{"formula": "KClF2", "sg": "R-3m, rhombohedral", "xc": "LDA", "computed VBM–CBM gap [eV]": 3.0}
{"formula": "Sb2Se2BrCl", "sg": "Pm", "xc": "r²SCAN", "computed VBM–CBM gap [eV]": 1.2}
{"formula": "AlSbSe3", "sg": "C2/m, monoclinic", "case": "lattice fixed to that of AlAsSe3", "xc": "r2SCAN+D3(BJ)", "frequency of the lowest Γ-point optical mode (negative values denote imaginary frequencies) [1/cm]": 40.01}
{"formula": "InGeTe2", "sg": "R-3m", "case": "-1% uniaxial strain along [1-100]", "xc": "LDA", "atomic volume [Å³ per atom]": 27}
{"formula": "Ca4N2ClI", "sg": "R-3m", "xc": "r²SCAN", "conduction-band effective mass [m_0]": 0.58}
{"formula": "Cu-Au-Sn compound Cu3Au2Sn", "sg": "C2/m, monoclinic", "xc": "HSE06", "density of electronic states g(E) within roughly 0.2 eV on either side of the Fermi level [states/eV per atom]": 0.241}
{"formula": "Ta-Fe-Ga compound TaFe2Ga", "sg": "Fm-3m, cubic", "xc": "LDA", "density of electronic states g(E) within roughly 0.2 eV on either side of the Fermi level [states/eV per atom]": 0.204, "average Fermi velocity [10⁵ m/s]": 1.876}
{"formula": "magnesium potassium indium sulfide Mg2KInS4", "sg": "I-42m, tetragonal", "xc": "MACE-MPA-0 (machine-learned potential)", "atomic volume [Å³ per atom]": 26}
{"formula": "TiPd2", "sg": "I4/mmm", "case": "-3% uniaxial strain along [001]", "xc": "r²SCAN", "mean transverse strain ε_trans [%]": 1.130}
{"formula": "rubidium cadmium yttrium fluoride RbCdYF6", "sg": "P312, trigonal", "case": "lattice fixed to that of RbCdBiF6", "xc": "r²SCAN", "static k value": 6}
{"formula": "gold arsenide Au3As", "sg": "Pm-3m, cubic", "xc": "r²SCAN", "double refraction (ne − no)": 0.000}
{"formula": "H2HgF4", "sg": "C2/m, monoclinic", "xc": "rVV10", "remark": "doubtful: two programs disagree under rVV10", "computed lowest direct band-gap energy E_dir [eV]": 2.768}
{"formula": "tantalum vanadium carbide TaV2C2", "sg": "R-3m, rhombohedral", "xc": "r2SCAN-L", "density of electronic states g(E) within roughly 0.2 eV on either side of the Fermi level [states/eV per atom]": 0.534}
{"formula": "TaW3CN3", "sg": "Pmm2, orthorhombic", "xc": "PET-OMat-S (machine-learned potential)", "remark": "without LO-TO splitting", "highest-frequency Γ mode without LO–TO splitting [1/cm]": 668}
{"formula": "Al2Se2Te", "sg": "I41md, tetragonal", "xc": "vdW-DF-cx", "remark": "doubtful", "harmonic mean of the directional hole effective masses [m_0]": 1.695}
{"formula": "RuAgGaAl", "sg": "F-43m", "xc": "OFR2", "enthalpy of formation [eV atom⁻¹]": -0.1}